Within WC, the (110) surface of alpha-lithium magnesium nitride (space group F-43m) (7.0 Å film) (remark: doubtful: it includes the strain energy of another functional's geometry) is found to have a specific surface energy of 1.42 J/m2. The (001) surface of ScYSi (space group I4/mmm) (7.6 Å film) was studied in HSE (remark: doubtful: it includes the strain energy of another functional's geometry), where its specific surface energy equals 1.00 J/m2. Within GGA-PBEsol, the (100) surface of strontium selenite (space group P2₁/m) (16.9 Å film) is found to have a specific surface energy of 0.62 J/m2. The (001) surface of PdRu₆Nb₅ (space group Immm) (12.7 Å film) was studied in HSE (remark: doubtful: it includes the strain energy of another functional's geometry), where its specific surface energy equals 2.81 J/m2. Within r²SCAN, the (100) surface of NbTa₆ (space group C2/m) (5.1 Å film) is found to have a specific surface energy of 2.79 J/m2. Within r²SCAN, the (100) surface of AlAg₂BSe₄ (space group I-4) (11.5 Å film) (remark: doubtful: it includes the strain energy of another functional's geometry) is found to have a specific surface energy of 0.66 J/m2. Within optB88-vdW, the (100) surface of Al₂Ti₂Hf (space group P4/mbm) (3.7 Å film) (remark: doubtful: it includes the strain energy of another functional's geometry) is found to have a specific surface energy of 2.03 J/m2. The (100) surface of UNi2As2 (space group P4/nmm) (6.2 Å film) was studied in GGA-PBEsol, where its specific surface energy equals 1.25 J/m2. The (11-20) surface of CdTlSbCl₆ (space group P312) (3.4 Å film) was studied in HSE, where its specific surface energy equals 0.14 J/m2. Within MACE-MPA-0 (machine-learned potential), the (10-10) surface of Ir₂Ti₃Ge₃ (space group P-62m) (18.3 Å film) is found to have a specific surface energy of 1.97 J/m2. Within r2SCAN+SOC, the (10-10) surface of Zn₂CdS₂Se (space group P6₃mc) (10.3 Å film) (remark: doubtful: it includes the strain energy of another functional's geometry) is found to have a specific surface energy of 0.38 J/m2. The (10-10) surface of Zr₃O (space group R-3c) (8.1 Å film) was studied in r²SCAN, where its specific surface energy equals 1.95 J/m2. Within HSE, the (11-20) surface of PdSrSb (space group P6₃/mmc) (4.5 Å film) (remark: doubtful: it includes the strain energy of another functional's geometry) is found to have a specific surface energy of 0.84 J/m2. The (010) surface of Cd₃SSeTe (space group Cc) (3.8 Å film) was studied in HSE, where its specific surface energy equals 0.21 J/m2. The (110) surface of InCuAuY (space group F-43m) (4.8 Å film) was studied in GGA-PBEsol, where its specific surface energy equals 1.20 J/m2. Within HSE, the (100) surface of SnAu₉ (space group C2/m) (14.0 Å film) (remark: doubtful: it includes the strain energy of another functional's geometry) is found to have a specific surface energy of 0.95 J/m2. The (010) surface of TiCoNi4Al4 (space group Cm) (6.1 Å film) was studied in vdW-DF2 (remark: doubtful: it includes the strain energy of another functional's geometry), where its specific surface energy equals 1.34 J/m2. Within HSE, the (110) surface of Ti2MnIn (space group P4/mmm) (6.4 Å film) (remark: doubtful: it includes the strain energy of another functional's geometry) is found to have a specific surface energy of 1.96 J/m2. Within r²SCAN, the (100) surface of NbSn2 (space group I4/mmm) (5.4 Å film) is found to have a specific surface energy of 1.28 J/m2. Within r2SCAN+rVV10, the (100) surface of SnZnCo (space group Ama2) (10.3 Å film) is found to have a specific surface energy of 1.43 J/m2. The (11-20) surface of Ni₂CoSr (space group R-3m) (4.0 Å film) was studied in PBEsol+SOC, where its specific surface energy equals 1.56 J/m2. The (010) surface of La2AgCu (space group Pmn21) (7.5 Å film) was studied in r²SCAN, where its specific surface energy equals 0.96 J/m2. Within BLYP, the (110) surface of CoNi3Si4 (space group Pmc21) (8.5 Å film) (remark: doubtful: it includes the strain energy of another functional's geometry) is found to have a specific surface energy of 1.52 J/m2. The (10-10) surface of SnNiY (space group P-62m) (6.2 Å film) was studied in r²SCAN, where its specific surface energy equals 1.47 J/m2. Within HISS, the (10-10) surface of AlZnNi₄Zr₂ (space group P-3m1) (3.5 Å film) (remark: doubtful: it includes the strain energy of another functional's geometry) is found to have a specific surface energy of 2.54 J/m2. Within PET-OMat-S (machine-learned potential), the (100) surface of CuNiYSi₂ (space group I-4m2) (5.9 Å film) is found to have a specific surface energy of 1.64 J/m2. Within N12, the (100) surface of SnInCu (space group P4/nmm) (9.0 Å film) is found to have a specific surface energy of 0.57 J/m2. The (110) surface of Nb2MnPd (space group P4/mmm) (4.1 Å film) was studied in HSE03 (remark: doubtful: it includes the strain energy of another functional's geometry), where its specific surface energy equals 2.29 J/m2. The (110) surface of MnMoNbTa (space group P4mm) (6.6 Å film) was studied in GGA-PBEsol, where its specific surface energy equals 2.95 J/m2. The (0001) surface of Ni₆Sc₂Si (space group P-3m1) (21.2 Å film) was studied in HSE (remark: doubtful: it includes the strain energy of another functional's geometry), where its specific surface energy equals 1.50 J/m2. Within DFT-LDA, the (010) surface of BiMnS₂Cl (space group Pnma) (7.7 Å film) (remark: not the ground state; doubtful: it includes the strain energy of another functional's geometry) is found to have a specific surface energy of 0.62 J/m2. Within GGA-PBEsol, the (10-10) surface of PdNiIn3 (space group P-3m1) (3.8 Å film) is found to have a specific surface energy of 1.32 J/m2.